rev-vdW-DF2 predicts that the band of the umbrella of CH3 bonded to Si (3 modes per cell) at the reacting site before the step O-SiMe3* + SiH(NMe2)3 → O-SiH(NMe2)2* + SiMe3(NMe2) (earlier: SiMe3(NMe2) binds at O-H and loses NMe2 as HNMe2) on α-cristobalite SiO2(101) with 4.9 single silanols per nm² (1.6 nm² cell) (remark: such values missed their lab check in r2SCAN+rVV10) has a harmonic freq. (intensity-weighted avg.) of 1243 cm⁻¹.